## protolytic cleavage of a ligand from NbBr₅ by (CH₃)₂NNH₂ yielding Nb(CH₃N(CH₃)NH)Br₄ and HBr in the gas phase
transition-state theory with Eckart tunneling on r2SCAN-D4//ωB97X-D3(BJ) results
remark: the same calculation in ωB97M-V missed its lab check on rates; overstated, as the saddle lies below the reactants
log10 k_HPL at 100 °C (k in cm³/molecule/s): -13.9
log10 k_HPL at 200 °C (k in cm³/molecule/s): -14.3
log10 k_HPL at 300 °C (k in cm³/molecule/s): -14.5
log10 k_HPL at 400 °C (k in cm³/molecule/s): -14.6

## gas-phase conversion of WO(NH₂)₃Cl to WO(NH₂)₄ via protonolysis by NH₃ with release of HCl
transition-state theory with Eckart tunneling on r2SCAN-D4//ωB97X-D3(BJ) results
remark: the same calculation in ωB97M-V missed its lab check on rates
log10 k_HPL at 100 °C (k in cm³/molecule/s): -23.0
log10 k_HPL at 200 °C (k in cm³/molecule/s): -20.1
log10 k_HPL at 300 °C (k in cm³/molecule/s): -18.3
log10 k_HPL at 400 °C (k in cm³/molecule/s): -17.3